Al2CoTi, (11-20) film, about 8 Å thick (on the ordered crystal's own axes) / r²SCAN (remark: doubtful: the run may have ended in a false, metastable or unconverged electronic or spin state) / density of states within about 0.2 eV of the Fermi level: 0.747 states/eV per atom / spin polarisation near the Fermi level: -9.22 % / largest spin moment on one atom: 1.538 μB
Au3Sb2, (0001) film, about 8 Å thick, with Ni for the outermost Au / r²SCAN / density of states within about 0.2 eV of the Fermi level: 0.719 states/eV per atom
HgTe2Zn(100) [Pmn21, no. 31], 6.6 Å film / HISS+SOC / calculated smallest direct gap: 2.079 eV
Sc3IrGa5 [P-62m], (10-10) surface, 5.7 Å film / HISS / work function: 3.93 eV
As4In2Sr3 [C2/m, no. 12] / HSE / volume: 30.9 Å³ per atom
GeLaRu2Si(100) [I4mm, no. 107], 6.3 Å film / HSE12 / density of states within about 0.2 eV of the Fermi level: 0.395 states/eV per atom
HfO3Zn [R-3, no. 148] / rMS-RPBEl / volume: 11.8 Å³ per atom
Cd2Ga6Hf3Hg [C2/m, no. 12] / GGA-PBEsol / energy of formation: -0.32 eV per atom
SbSeCl [P21/m], sheet, 1 layer / EV93 / electron affinity: 4.28 eV
AlScSe3 [Cmc21, no. 36] / rev-vdW-DF2 / volume: 23.6 Å³ per atom
AcTlSe2 [R-3m] / r²SCAN / calculated band gap: 2.28 eV
Li2MnSe4Sn [I-4, no. 82], Ag replacing Mn, 1 in 4 / PBEsol+DMFT / largest lasting moment of a d shell in the paramagnet: 4.787 μB / largest instantaneous moment of a d shell: 4.810 μB
AgCu2Sr(11-20) [R3m, no. 160], 4.3 Å film / r²SCAN / density of states within about 0.2 eV of the Fermi level: 0.380 states/eV per atom
LaPdRhSi2 [I-4m2, no. 119] / MS-B86bl (remark: doubtful: it includes the strain energy of another functional's geometry) / energy of formation: -0.96 eV per atom
InMg5Pd [P4/mmm, no. 123] / HISS / density of states within about 0.4 eV of the Fermi level: 0.293 states/eV per atom
hexagonal β-CCuNS, Ca replacing Cu, 1 in 8 / r2SCAN+rVV10 / substitution energy: -0.74 eV
NiO3Tl(001) [Pnma, no. 62], 5.2 Å film / HSE / net moment: 0.20 μB per atom
CdClO2Sb [P21/m, no. 11] / HISS+SOC / calculated band gap: 3.99 eV
CoNi4Pt5 [P4/mmm, no. 123], Zn replacing Pt (site 2 of 3), 20% Zn / HSE / density of states within about 0.4 eV of the Fermi level: 0.315 states/eV per atom / spin polarisation near the Fermi level: -27.62 % / net spin moment of the cell: 7.827 μB / largest spin moment on one atom: 2.471 μB
Al4AsIn2N5 [P3m1, no. 156], neutral interstitial Al, 48-atom cell, from the pure elements / r²SCAN (remark: doubtful) / defect formation energy: 3.70 eV
As2BaSc2(100) [I4/mmm, no. 139], 6.6 Å film / r²SCAN / surface energy: 1.05 J/m²
BaNPt [P42/mmc, no. 131], Au replacing Pt, 1 in 8 / r²SCAN / substitution energy: 1.33 eV
HfTiMoCo [F-43m] / GGA-PBEsol / density of states within about 0.4 eV of the Fermi level: 0.928 states/eV per atom
HfS2Se2Zr [P21/m, no. 11], sheet, 1 layer / HISS / ionization potential: 6.84 eV
AlB8Mg2Ta [P6/mmm, no. 191], neutral Ta vacancy, 48-atom cell, from the pure elements / GGA-PBEsol / defect formation energy: 4.08 eV
NiRu2Y3 [P4/mmm, no. 123] / GGA-PBEsol / bulk modulus: 113 GPa
In2Pd3Sb(110) [Cmcm, no. 63], 12.2 Å film / HSE (remark: doubtful: it includes the strain energy of another functional's geometry) / surface energy: 0.89 J/m²
C6Hf7N2Ti [Cm, no. 8], neutral N vacancy (site 1 of 2), 32-atom cell / r²SCAN / mean outward shift of the defect site's first shell of neighbours: 0.037 Å / largest shift of a host atom: 0.045 Å
Ga4Al4PAs7 [R3], In substituting for Al (site 2 of 2), 1 in 8 / r2SCANh / calculated widest gap near the Fermi level: 0.704 eV / calculated gap between filled and empty levels: 0.704 eV
Cl4Fe [Cmmm, no. 65], neutral interstitial Fe, 30-atom cell, Cl-rich / optB88-vdW (remark: doubtful: it includes the strain energy of another functional's geometry) / defect formation energy: 0.77 eV
Ti2Fe3Pt4 [C2/m], (001) surface, 7.7 Å film / GGA-PBEsol / density of states within about 0.2 eV of the Fermi level: 0.927 states/eV per atom / spin polarisation near the Fermi level: -34.20 % / largest spin moment on one atom: 3.003 μB
CaF8LiU [I-4, no. 82], neutral interstitial He atom, 33-atom cell / GGA-PBEsol / net spin moment of the cell: 3 μB / largest spin moment on one atom: 0.853 μB